Simulation summary

1. tetragonal Sc₂AsN (P4/mmm, #123): DFT (PBEsol) (remark: doubtful: the cell and its end members may not have kept one structure) energy of mixing from ScN and ScAs in the Fm-3m structure 548.9 meV/atom
2. cubic Sc₄As₃N (Pm3̄m, #221): PET-OMAD-S (machine-learned potential) (remark: doubtful: the cell and its end members may not have kept one structure) energy of mixing from ScN and ScAs in the Fm-3m structure 353.2 meV/atom